First-principles data

Calculations on a manganese substitutional on tin in Ca$_{6}$OSn$_{2}$ (#225) (1 in 8) with DD-RSH-CAM (remark: doubtful: the k-mesh, or the interpolation on it, may be too coarse) yield a calculated energy separation between the highest filled and lowest empty states of 0.196 eV, a net spin magnetisation per cell of 1 μB and a maximum site-projected spin moment of 4.516 μB. With AM05, we obtain for AgAsBa$_{4}$ (#10) a calculated VBM–CBM gap of 0.00 eV. With BLYP, we obtain for a chromium substitutional on indium in In$_{2}$Pt (#225) (1 in 16) (remark: doubtful: a missing or small moment may come from starting with too little spin, or none) a density of states N(E) averaged over approximately E$_{F}$ ± 0.4 eV of 0.561 states/eV per atom. With SevenNet-0 (machine-learned potential), we obtain for F$_{4}$NbOTl (#5) a min. optical phonon freq. at Γ (imag. as negative) of 16.74 cm⁻¹. Calculations on a neutral zinc-on-magnesium antisite defect (site 2 of 2) in AlMg$_{6}$Zn (#156) (72-atom cell) with HSE06 hybrid DFT yield a density of states N(E) averaged over approximately E$_{F}$ ± 0.4 eV of 0.342 states/eV per atom. Calculations on the (110) surface of AlInPd$_{2}$ (#123) (8.6 Å film) with MVS yield a calculated VBM–CBM gap of 0.00 eV. Calculations on GeHfO$_{4}$ (#125) with DFT (PBEsol) yield a ΔH$_{f}$ of -2.71 eV per atom. With SCAN+rVV10, we obtain for the (100) surface of MoNi$_{5}$ (#65) (5.3 Å film) a density of states N(E) averaged over approximately E$_{F}$ ± 0.2 eV of 1.230 states/eV per atom. With mTASK, we obtain for a neutral Te vacancy (site 1 of 4) in In8Te4Se3S (Pm) (32-atom cell) a calculated largest gap near E$_{F}$ of 0.548 eV and a calculated energy separation between the highest filled and lowest empty states of 0.548 eV. Calculations on InMgPt$_{2}$ (#139) with PET-OMat-S (machine-learned potential) yield a second-order elastic constant C$_{44}$ of 67.90 GPa, an isotropic Poisson ratio (VRH) of 0.330, a polycrystalline longitudinal sound velocity of 3.966 km s⁻¹, a shear sound speed (polycrystalline) of 1.999 km s⁻¹ and a Debye temperature Θ$_{D}$ from the average sound velocity of 259.7 K. Calculations on a calcium substitutional on strontium (next to 1 Au and 2 Pd) in AuPd$_{5}$Sr$_{8}$ (#82) (1 in 16) with HSE06 hybrid DFT yield a density of states N(E) averaged over approximately E$_{F}$ ± 0.4 eV of 0.420 states/eV per atom. With AM05, we obtain for Mg9Si5 (P63/m) (remark: doubtful: it includes the strain energy of another functional's geometry) a ΔH$_{f}$ of -0.10 eV per atom. With r²SCAN+D3(BJ)-ATM, we obtain for the (001) surface of O$_{6}$TaTi$_{2}$ (#136) (17.9 Å film) a magnetization M of 0.11 Bohr magnetons per atom. With r2SCAN meta-GGA, we obtain for orthorhombic TlO4Cl (Pnma) a calculated E$_{g}$ (direct) of 5.568 eV. Calculations on AgAs$_{4}$GeSn$_{2}$ (#121) with mBEEF yield a density of states N(E) averaged over approximately E$_{F}$ ± 0.4 eV of 0.310 states/eV per atom. With r2SCAN meta-GGA, we obtain for a neutral native barium interstitial in AlBaFGe (#129) (32-atom cell) a maximum host-atom displacement Δr$_{max}$ of 1.798 Å. With DFT-LDA, we obtain for the (100) surface of BaPtZn$_{3}$ (#107) (4.4 Å film) (remark: doubtful: it includes the strain energy of another functional's geometry) a surface energy σ of 1.22 J m-2. With r2SCAN meta-GGA, we obtain for the (010) surface of Mo$_{3}$Ti (#65) (6.7 Å film) a mean distance to the closest neighbouring atom of 2.685 Å, a film thickness (nucleus to nucleus) of 4.599 Å and a shortest interatomic distance of 2.662 Å. With DFT (PBEsol), we obtain for the (11-20) surface of Hf2C (R-3m) (8.2 Å film) a surface energy σ of 2.97 J m-2. Calculations on a neutral lithium interstitial defect in GeSe$_{10}$Sn$_{4}$ (#164) (45-atom cell, from the pure elements) with r²SCAN+rVV10 (remark: doubtful: it includes the strain energy of another functional's geometry) yield a defect formation enthalpy ΔH$_{f}$ of -1.76 eV. With PET-OMAD-S (machine-learned potential), we obtain for Cl$_{2}$In$_{2}$SSb$_{4}$Se$_{7}$ (#1) a ΔH$_{f}$ of -0.44 eV per atom. Calculations on the (100) surface of Al$_{2}$CuNiRu (#107) (7.4 Å film) with HSE06 hybrid DFT yield a calculated VBM–CBM gap of 0.00 eV. Calculations on Co$_{2}$Ir$_{4}$Ru$_{3}$ (#71) with PET-OMat-S (machine-learned potential) yield a ΔH$_{f}$ of 0.03 eV per atom. With r2SCAN meta-GGA, we obtain for the (10$\bar{1}$0) surface of Al$_{3}$Ge$_{2}$PtY$_{3}$ (#189) (12.0 Å film) a calculated VBM–CBM gap of 0.00 eV. With BEEF-vdW, we obtain for a neutral palladium vacancy defect (site 2 of 2) in NiPd$_{6}$Ti (#123) (32-atom cell, from the pure elements) (remark: doubtful: it includes the strain energy of another functional's geometry) a defect formation enthalpy ΔH$_{f}$ of 1.04 eV. Calculations on B substituting for Al (site 6 of 8) in Al8AsSb7 (P3m1) (1 in 32) with r2SCAN meta-GGA yield an a-axis length of 4.294 Å, a unit cell dimension c of 28.30 Å, a mean distance between the dopant and its 4 nearest neighbours of 2.345 Å and a volume change per atom of -1.301 %. With MS-PBEl, we obtain for Co$_{3}$MnRu$_{2}$ (#38) (remark: doubtful: it includes the strain energy of another functional's geometry) a ΔH$_{f}$ of 0.18 eV per atom. Calculations on a tellurium substitutional on sulfur (site 2 of 6) in Cd$_{5}$MgS$_{6}$ (#156) (1 in 18) with PET-OMat-S (machine-learned potential) yield a ΔE$_{sub}$ of 0.65 eV. Calculations on Ba4MnCuSi6 (Fmm2) with r2SCAN meta-GGA (remark: not the ground state) yield a ΔH$_{f}$ of -0.45 eV per atom. With HSE06 hybrid DFT, we obtain for Mo substituting for Ti (next to 4 Ga and 8 Ti) in Ti2Ga (Cmcm) (1 in 24) a density of states N(E) averaged over approximately E$_{F}$ ± 0.4 eV of 0.560 states/eV per atom. With r²SCAN+rVV10, we obtain for the (10$\bar{1}$0) surface of Fe$_{3}$SiZr$_{2}$ (#194) (8.5 Å film) an E$_{vac}$ − E$_{F}$ of 3.96 eV. With r2SCAN meta-GGA, we obtain for a neutral magnesium vacancy defect (next to 4 In and 6 Mg) in GaIn$_{2}$Mg$_{7}$ (#156) (70-atom cell, from the pure elements) (remark: doubtful) a defect formation enthalpy ΔH$_{f}$ of 0.80 eV.